formula, theory, W_sep [J/m^2], d_min across the interface [Å], interface dipole barrier [eV]
"tetragonal InGaAs2(112) [zincblende (110)]/tetragonal AlGaAs2(112) [zincblende (110)], lattice match 2", r2SCAN+rVV10, 1.67, 2.43, -0.10